With transition-state theory on optB88-vdW//r²SCAN+rVV10, we obtain for the reaction C4H7O2* + H2O → nPrCOOH + OH* at a full inhibitor layer of butanoic acid (bound by nPrCOOH + OH* → C4H7O2* + H2O; 3.4 per nm²) on a-SiO₂ with an OH site density of 4.1 sites/nm² (10 Pa gas pressure, 1.45 nm² cell) (remark: r2SCAN+rVV10 missed its lab check on layers' densities and losses; a higher saddle may lie on the way; one patch of a glass that a learned potential made; the slab has a lower form) an Arrhenius activation energy at 250 °C, relative to the adsorbed state of 0.87 eV, a log10 of the rate constant from the adsorbed state in s⁻¹ at 250 °C of 3.7, a log k_b (base 10, backward reaction, s⁻¹) at 250 °C of 1.9 and a log10 γ (γ = reaction probability per collision) at 250 °C of -8.6.
Calculations on the reaction AlMe3 → AlMe2* + Me* (AlMe3 = trimethylaluminium) at a full inhibitor layer of aniline (bound by aniline → C6H6N* + ½ H2; 2.7 per nm²), less one molecule per cell, on clean W(110) surface (10 Pa gas pressure, 1.48 nm² cell) with transition-state theory on rev-vdW-DF2//r²SCAN+rVV10 (remark: not checked against measurements; with estimated vibrations) yield an Arrhenius activation energy at 250 °C, relative to the adsorbed state of 0.13 eV, a log10 of the rate constant from the adsorbed state in s⁻¹ at 250 °C of 11.8, a log k_b (base 10, backward reaction, s⁻¹) at 250 °C of 9.7 and a lg(r_f / s⁻¹) per site, reverse reaction excluded, T = 250 °C of 4.4.
Calculations on the reaction [C8H17O3P]H* + HfCp(NMe2)3 → [C8H17O3P]Hf(C5H5)(NMe2)2* + HNMe2 (HfCp(NMe2)3 = (cyclopentadienyl)tris(dimethylamido)hafnium) at a full inhibitor layer of octylphosphonic acid (bound by OctPO3H2 + OH* → PC8H17O3* + H* + H2O; 5.0 per nm²) on a-HfO₂ with an OH site density of 6.7 sites/nm² (10 Pa gas pressure, 1.19 nm² cell) with transition-state theory on optB88-vdW//r²SCAN+rVV10 (remark: not checked against measurements; from a constrained structure, not a true saddle; one patch of a glass that a learned potential made; the reference layer relaxed to a lower form; with estimated vibrations) yield an Arrhenius activation energy at 250 °C, relative to the adsorbed state of 7.95 eV, a log10 of the rate constant from the adsorbed state in s⁻¹ at 250 °C of -68.5 and a log10 γ (γ = reaction probability per collision) at 250 °C of -80.4.
With transition-state theory on r²SCAN+rVV10, we obtain for the reaction [C4H9S]* + HfCl4 → Cl* + [C4H9S]HfCl3 at a full inhibitor layer of butanethiol (bound by BuSH → C4H9S* + ½ H2; 5.6 per nm²) on clean Cu(110) surface (10 Pa gas pressure, 1.08 nm² cell) (remark: not checked against measurements; from a constrained structure, not a true saddle; the top may be a constrained point on the way into the layer; with estimated vibrations) an Arrhenius activation energy at 250 °C, relative to the adsorbed state of 1.46 eV, a log10 of the prefactor of the reaction from the adsorbed state in s⁻¹ at 250 °C of 12.1, a log10 of the rate constant from the adsorbed state in s⁻¹ at 250 °C of -2.0 and a log10 γ (γ = reaction probability per collision) at 250 °C of -16.4.
With transition-state theory on rev-vdW-DF2//r²SCAN+rVV10, we obtain for the reaction Ru(acac)(CO)2* + H2 → RuH(CO)2* + Hacac on TiN(111), with a full layer of O in the places of the next N, and H on one O in three, carrying the product of O-H* + Ru(acac)2(CO)2 → O-Ru(acac)(CO)2* + Hacac (10 Pa gas pressure, 1.62 nm² cell) (remark: not checked against measurements; the precursor's own reaction is doubtful) an Arrhenius activation energy at 250 °C, relative to the adsorbed state of 1.00 eV, a log10 of the rate constant from the adsorbed state in s⁻¹ at 250 °C of 0.6, a log k_b (base 10, backward reaction, s⁻¹) at 250 °C of 9.7 and a log10 γ (γ = reaction probability per collision) at 250 °C of -12.4.
With transition-state theory on optB88-vdW//r²SCAN+rVV10, we obtain for the reaction Hf(OtBu)4 → Hf(OtBu)3* + OtBu* (Hf(OtBu)4 = tetrakis(tert-butoxo)hafnium) on Ru(0001) with a (2×2) overlayer of 0.25 ML O in hcp hollow sites (10 Pa gas pressure, 1.76 nm² cell) (remark: r2SCAN+rVV10 missed its lab check on sticking probabilities; includes a rearrangement of the surface; the saddle covers only part of the step; the saddle may be that of another motion) an Arrhenius activation energy at 250 °C, relative to the adsorbed state of 0.33 eV, a log10 of the rate constant from the adsorbed state in s⁻¹ at 250 °C of 10.5 and a lg(r_f / s⁻¹) per site, reverse reaction excluded, T = 250 °C of 4.0.